{"formula": "AsS3", "sg": "R-3c", "xc": "HSE06", "calculated Eg (direct) [eV]": 3.18}
{"formula": "SnCa2", "sg": "Pnma, orthorhombic", "xc": "r²SCANh", "calculated Eg (direct) [eV]": 0.62, "calculated band gap with SOC [eV]": 0.60, "D_calc [g/cm³]": 3.45, "energy relative to competing phases [meV atom⁻¹]": -65, "measured": "band gap = 0.9 eV (298 K, from conductivity slope or optical absorption edge, not stated which), density = 3.47 g/cm³ (single crystal, 273 K)"}
{"formula": "PaHf2O2N3", "sg": "Cmcm", "xc": "HSE06", "calculated Eg (direct) [eV]": 3.54, "calculated band gap with SOC [eV]": 3.50, "D_calc [g/cm³]": 9.15, "energy relative to competing phases [meV atom⁻¹]": 24}
{"formula": "Bi4Ge3O12", "sg": "I-43d, cubic", "xc": "HSE06", "calculated Eg (direct) [eV]": 4.99, "measured": "band gap = 4.1 eV (eulytite, 298 K, approximate value)"}